Calculated properties

## dissociative electron attachment to gas-phase InCl<sub>2</sub>(OH<sub>2</sub>) giving InCl(OH<sub>2</sub>)⁻ (a weakly bound complex of fragments) + Cl
r2SCAN-D4//ωB97X-D3(BJ) results
remark: not checked against measurements
thermochemical threshold energy at 0 K: 1.71 eV

## the gas-phase reaction VO(OiPr)3 + HF → VOF(OiPr)2 + iPrOH
transition-state theory on CCSD(T)//PBE0-D3(BJ) results
remark: not checked against measurements; the barrier from the reactants' complex may be much higher
log10 of the rate per molecule in s⁻¹ under 100 Pa of the co-reactant (200 °C): 1.0
log10 of the rate per molecule in s⁻¹ under 100 Pa of the co-reactant (300 °C): 1.4
log10 of the rate per molecule in s⁻¹ under 100 Pa of the co-reactant (400 °C): 1.6

## displacement of H<sub>2</sub>O from [Ru(C<sub>3</sub>H<sub>4</sub>N<sub>2</sub>)(H<sub>2</sub>O)<sub>5</sub>]³⁺ by C<sub>3</sub>H<sub>4</sub>N<sub>2</sub> to form [Ru(C<sub>3</sub>H<sub>4</sub>N<sub>2</sub>)<sub>2</sub>(H<sub>2</sub>O)<sub>4</sub>]³⁺ in aqueous solution, ligand, in any protonation state: pyrazole
ωB97M-V/SMD//B3LYP-D4 with no outer waters results
remark: this method missed its lab check; the method's mean absolute error on like measurements is 8.1 log units
log10 of the binding constant at 25 °C: 7.8
standard Gibbs energy of reaction at 25 °C: -44.3 kJ/mol

## SiO<sub>2</sub> (amorphous, surface OH: 4.1 nm⁻²), band of the rock of CH3 bonded to Si (the highest in wavenumber of 3 such; 3 modes per cell) at the reacting site after the step O-H* + SiMe3Cl → O-SiMe3* + HCl, cell area 1.5 nm²
DFT-PBEsol results
remark: not checked against measurements; one small patch, and a learned potential made the glass; the product may have lower forms; rough, from few k-points
infrared intensity (per cell, summed over both in-plane directions): 330 km/mol

## wurtzite AlN alloyed with Zn and Zr at 4.17% and 4.17% of the cation sites, respectively, stress-free, Al<sub>44</sub>Zn<sub>2</sub>Zr<sub>2</sub>N<sub>48</sub> SQS supercell, one configuration
r2SCAN+rVV10 results
density: 3.540 g/cm³
effective polar phonon frequency (perpendicular to c): 654 cm-1
effective polar phonon frequency (along c): 586 cm-1

## gaseous AsH3, name: arsine
binary-encounter-Bethe (BEB) theory on Hartree-Fock orbitals with an ωB97M-V threshold results
remark: not checked against measurements
total electron-impact ionization cross section at 12 eV: 0.297 Å²
total electron-impact ionization cross section at 15 eV: 1.10 Å²
total electron-impact ionization cross section at 20 eV: 2.54 Å²
total electron-impact ionization cross section at 30 eV: 4.22 Å²
total electron-impact ionization cross section at 50 eV: 5.22 Å²
total electron-impact ionization cross section at 70 eV: 5.19 Å²

## C-type Y<sub>2</sub>O<sub>3</sub>, substitutional silicon on the yttrium site (Si<sub>Y</sub>), charge +1, C2 symmetry, local vibrational mode: the 2nd highest of 4
DFT (r2SCAN) results
remark: its lab check passed, but had no case like this
isotope shift of the harmonic wavenumber (³⁰Si in place of ²⁸Si at the defect's Si): -7.8 cm-1

## amorphous InGaZnO4 of low density (5.24 g/cm³), O atom (bonded to 1 In and 2 Ga; 3.40 Å from the defect) at an O vacancy holding two H (charge +2; as one H on metal and a hydroxyl; the missing O was bonded to 2 Ga and 1 Zn; nearest metals Ga at 1.9 Å, Ga at 1.9 Å, Zn at 2.6 Å, In at 3.6 Å and Ga at 3.8 Å)
DFT (r2SCAN) results
remark: not checked against measurements; a learned potential made the glass; without the cell's charged background, about 0.2 eV higher per unit of positive charge; with the core hole its sign may differ
initial-state O 1s binding-energy shift (relative to its element's mean in the defect-free film): 0.33 eV
initial-state O 1s binding-energy shift (relative to the same atom without the defect): 0.26 eV

## the gas-phase dissociative ionization e⁻ + RhCp(chd) → RhCp⁺ + chd + 2 e⁻, chd: 1,3-cyclohexadiene
PBE0-D3(BJ)//ωB97X-D3(BJ) results
remark: not checked against measurements
thermochemical threshold energy at 0 K: 9.88 eV

## monoclinic ZrO<sub>2</sub>, chlorine–vacancy defect pair (Cl<sub>O</sub>–Va<sub>O</sub>), charge -2, spin 1/2, on the O site with 4 Zr at a mean 2.21 Å and the O site with 3 Zr at a mean 2.09 Å, about C1 symmetry, nucleus: Zr with 6 O at 2.10 to 2.30 Å, with the most spin
DD-PBE0 on HSE06 geometries results
remark: not checked against measurements
quadrupole coupling eQVzz/h of ⁹¹Zr: -30.8 MHz

## gas-phase dissociative electron attachment e⁻ + SnMe2(vinyl) → SnMe2⁻ + C2H3
r2SCAN-D4//ωB97X-D3(BJ) results
remark: not checked against measurements
thermochemical threshold energy at 0 K: 1.08 eV

## the gas-phase reaction Zr(SiMe3)Cl3 → ZrCl3 + SiMe3
a collision-limit estimate on r2SCAN-D4//PBE0-D3(BJ) results
remark: not checked against measurements
log10 of an upper bound on the high-pressure rate constant in s⁻¹ (200 °C): -5.0
log10 of an upper bound on the high-pressure rate constant in s⁻¹ (300 °C): -0.7
log10 of an upper bound on the high-pressure rate constant in s⁻¹ (400 °C): 2.2